DFT results

WMoTe4 [P-6m2], +3% biaxial strain in the (0001) plane, other dimensions held by rev-vdW-DF2 -> average in-plane stress (σxx + σyy)/2 (tensile > 0) 4.200 GPa
calcium indium arsenide (Ca3In2As4) [Pnnm, No. 58], +3% isotropic strain within the (010) plane by DFT-PBEsol -> average in-plane stress (σxx + σyy)/2 (tensile > 0) 2.637 GPa
Ge2N2O [Cmc2_1, No. 36], -3% isotropic strain within the (010) plane by DFT-PBE -> average in-plane stress (σxx + σyy)/2 (tensile > 0) -6.502 GPa
scandium copper aluminum oxide (ScCu2AlO4) [C2/m, No. 12], +1.5% isotropic strain within the (001) plane by DFT-PBEsol -> average in-plane stress (σxx + σyy)/2 (tensile > 0) 4.663 GPa
Ge7Si9 [Pm], -2.4% biaxial strain in the (010) plane by DFT-PBEsol -> average in-plane stress (σxx + σyy)/2 (tensile > 0) -4.586 GPa
intermetallic SrPb3 [Pm-3m, No. 221], ε_biax = -3% in the (001) plane, all other strains zero by DFT-r2SCAN -> average in-plane stress (σxx + σyy)/2 (tensile > 0) -3.054 GPa
sodium copper oxide (Na3Cu5O4) [Cm, No. 8], -0.8% isotropic strain within the (001) plane by DFT-PBEsol (remark: doubtful) -> average in-plane stress (σxx + σyy)/2 (tensile > 0) -0.468 GPa
m-hafnium(IV) oxide, +1.2% isotropic strain within the (001) plane by DFT-PBEsol -> average in-plane stress (σxx + σyy)/2 (tensile > 0) 5.118 GPa
In5Sb3As2 [I-4m2], -2.25% biaxial strain in the (001) plane, other dimensions held by DFT-PBE -> average in-plane stress (σxx + σyy)/2 (tensile > 0) -2.295 GPa
tetragonal perovskite potassium metaniobate, -1.6% isotropic strain within the (001) plane by DFT-PBE (remark: doubtful) -> average in-plane stress (σxx + σyy)/2 (tensile > 0) -2.379 GPa
Ge3N4 [P31c], -1.5% biaxial strain in the (11-20) plane by DFT-PBEsol -> average in-plane stress (σxx + σyy)/2 (tensile > 0) -5.014 GPa
In2Ge2O7 [Fd-3m], +3.6% biaxial strain in the (001) plane by DFT-r2SCAN -> average in-plane stress (σxx + σyy)/2 (tensile > 0) 14.59 GPa
CdZnSn2O6 [R3], +1.5% biaxial strain in the (10-10) plane, other dimensions held by DFT (LDA) -> average in-plane stress (σxx + σyy)/2 (tensile > 0) 4.903 GPa
hafnium zirconium titanium oxide (Hf2ZrTiO8) [P-42m, No. 111], -2.4% isotropic strain within the (001) plane by DFT-r2SCAN -> average in-plane stress (σxx + σyy)/2 (tensile > 0) -12.56 GPa
indium gallium aluminum antimonide (In2Ga3AlSb6) [Pmm2, No. 25], -2.4% isotropic strain within the (100) plane by DFT-PBEsol -> average in-plane stress (σxx + σyy)/2 (tensile > 0) -2.175 GPa
SnSi2CGe2 [I-4m2], -0.8% biaxial strain in the (001) plane by DFT-PBEsol -> average in-plane stress (σxx + σyy)/2 (tensile > 0) -0.708 GPa
indium gallium oxide (InGaO3) [R3c, No. 161], ε_biax = +3% in the (11-20) plane, all other strains zero by DFT-PBE -> average in-plane stress (σxx + σyy)/2 (tensile > 0) 8.472 GPa
lead tin titanium oxide (Pb2SnTiO6) [I4/m, No. 87], ε_biax = +2% in the (100) plane, all other strains zero by DFT-PBE -> average in-plane stress (σxx + σyy)/2 (tensile > 0) 6.525 GPa
GeO6SiSn [P1, No. 1], ε_biax = -4.5% in the (001) plane, all other strains zero by DFT-r2SCAN -> average in-plane stress (σxx + σyy)/2 (tensile > 0) -3.939 GPa
δ-MoN [P63mc], +2% biaxial strain in the (0001) plane, other dimensions held by DFT-PBE -> average in-plane stress (σxx + σyy)/2 (tensile > 0) 12.85 GPa
iridium zinc boride (Ir2ZnB2) [I4/mmm, No. 139], -2.4% isotropic strain within the (001) plane by WC (remark: doubtful) -> average in-plane stress (σxx + σyy)/2 (tensile > 0) -8.391 GPa
cadmium tin fluoride (CdSnF6) [R-3, No. 148], +4.5% isotropic strain within the (0001) plane by DFT-PBE -> average in-plane stress (σxx + σyy)/2 (tensile > 0) 0.631 GPa
BaHfO6SrTi [F-43m, No. 216], -1.6% isotropic strain within the (001) plane by DFT-PBEsol -> average in-plane stress (σxx + σyy)/2 (tensile > 0) -6.726 GPa
intermetallic Au7Cu [C2/m, No. 12], +2% isotropic strain within the (100) plane by DFT-PBEsol -> average in-plane stress (σxx + σyy)/2 (tensile > 0) 3.172 GPa
ZnCuRh4O8 [F-43m], -2.4% biaxial strain in the (111) plane by DFT-PBE (remark: doubtful) -> average in-plane stress (σxx + σyy)/2 (tensile > 0) -5.176 GPa
Mo2SeTe3 [P-6m2, No. 187], ε_biax = -3% in the (0001) plane, all other strains zero by rev-vdW-DF2 -> average in-plane stress (σxx + σyy)/2 (tensile > 0) -5.861 GPa
lanthanum lutetium aluminum oxide (LaLuAl2O6) [R32, No. 155], -2.4% isotropic strain within the (0001) plane by DFT-r2SCAN -> average in-plane stress (σxx + σyy)/2 (tensile > 0) -13.12 GPa
titanium orthosilicate (TiSiO4) [C2, No. 5], +1% isotropic strain within the (001) plane by MACE-MPA-0 (machine-learned potential) -> average in-plane stress (σxx + σyy)/2 (tensile > 0) 0.706 GPa
Ga2Ge2Te5 [P-3m1, No. 164], -1.2% isotropic strain within the (0001) plane by DFT (LDA) -> average in-plane stress (σxx + σyy)/2 (tensile > 0) -1.141 GPa
O4SiSn [Pc, No. 7], ε_biax = +4.5% in the (001) plane, all other strains zero by DFT-r2SCAN -> average in-plane stress (σxx + σyy)/2 (tensile > 0) 1.494 GPa
Au2Br3Cl3Cs2 [Fmm2, No. 42], -2.4% isotropic strain within the (100) plane by DFT-PBE -> average in-plane stress (σxx + σyy)/2 (tensile > 0) -0.564 GPa
Ta2Nb2CN3 [P-6m2], +1.6% biaxial strain in the (0001) plane by DFT-PBE -> average in-plane stress (σxx + σyy)/2 (tensile > 0) 5.327 GPa